Calculated properties

Crystal & Symmetry & System & Theory & Remark & Result \\
\hline
bare W(110) slab & - & (cyclopentadienyl)trimethoxohafnium adsorbed, 1.13 nm² cell & r²SCAN+rVV10 & - & shortest distance from the molecule's Hf to the surface's W 2.79 Å; shortest distance from the molecule's O to the surface's W 2.05 Å; elongation of the molecule's most stretched Hf-O bond on adsorption 14 %; net Bader charge of the adsorbed molecule -0.52 e \\
Ti adatom on free-standing h-BN monolayer containing a four-atom nanopore (one N and its three nearest neighbours) with one H attached to each of its 6 rim atoms & - & - & rev-vdW-DF2 on r²SCAN+rVV10 geometries & not checked against measurements & barrier to pass through the sheet from where it lands 0.95 eV \\
an O vacancy near the interface of amorphous SiO2 on amorphous InGaZnO4 (model 2) & - & 0.5 Å into the amorphous InGaZnO4 from interface 1, at a site bonded to 1 In + 1 Si + 1 Zn & TASK & one site in one model; a metastable level in HSE06; the glass itself may hold the carrier; includes a wider rearrangement of the stack; not converged with the cell's size; a lower structure may be missing; the same calculation in HSE06 missed its lab check & transition level above valence band of amorphous InGaZnO4 (+2/+1) 2.25 eV \\
Ca and Ge co-doped wurtzite AlN (12.5% and 12.5% of cation sites, respectively) & - & stress-free, one quasi-random Al36Ca6Ge6N48 cell & PBEsol & the same calculation in r2SCAN+rVV10 missed its lab check & optical permittivity perpendicular to c 4.99; optical permittivity along c 5.16 \\
aqueous Ge(OH)$_3$-OGe(OH)$_3$ + NH$_3$ reaction (Ge–O cleavage, GeO$_2$ cluster model) & - & 3 further explicit waters, etchant at 1 mol/L, associative path & LC-ωPBE-D3(BJ)/SMD//B3LYP-D4 & this method missed its lab check & Gibbs energy of the third intermediate relative to the separated reactants (adduct, 25 °C) 40.6 kJ/mol; Gibbs energy of the fourth transition state relative to the separated reactants (Ge-O breaks, 25 °C) 42.4 kJ/mol; Gibbs energy of the product complex relative to the separated reactants (25 °C) 12.1 kJ/mol \\
aqueous oxidation of the Si-Si bond of SiH-Si at a corner of a ten-atom cage cut from silicon and capped with H, as on a (111) face (a cluster model of silicon) by peracetic acid & - & 3 further explicit waters, etchant at 1 mol/L, one-step oxidation & B3LYP-D4/C-PCM & this method missed its lab check & Gibbs energy rise at 25 °C (between the two points that set ωB97M-V's barrier) 114.0 kJ/mol \\
CH$_2$C/Ru(10-11) & - & - & rev-vdW-DF2 & this method missed its lab check & formation energy (against CH4(g) and H2(g)) 1.14 eV \\
amorphous multicomponent oxide with In, Ga and Zn cations in a mole ratio of 3:1:2 & - & In atom (neighbours O at 2.08, 2.10, 2.12, 2.18 and 2.19 Å; nearest metal Zn at 3.04 Å), defect-free, quenched sample 6 & r2SCAN & not checked against measurements; a learned potential made the glass & initial-state In 1s binding-energy shift (relative to its element's mean in the defect-free film) -0.15 eV \\
gaseous [LiCl]2 & - & - & PBE0-D3(BJ) & - & Li-Cl distance (centre to ligand) 2.192 Å; intrinsic atomic orbital charge on the central Li 0.83 e; Bader charge on the central Li 0.90 e; distance between the two central atoms 2.562 Å \\
yttrium monosilicide (YSi) & Cmcm & vacancy-mediated Y self-diffusion jump, 3.54 Å jump with fractional vector 0, 0.28, -0.5 & RPBE & not checked against measurements & energy barrier 2.51 eV \\
SrIn$_4$ & C2/m & r2SCAN structure, axes b < c < a & HSE06 & - & mean Fermi velocity 8.51 ×10⁵ m/s \\
diamond cubic silicon & Fd-3m & interstitial hydrogen atom, charge 0, spin 1/2, about D3d symmetry & HSE06 & this charge is never the stable one; probably depends on the cell's size & net spin on all the H atoms 0.07 electrons; net spin on all the Si atoms 0.94 electrons \\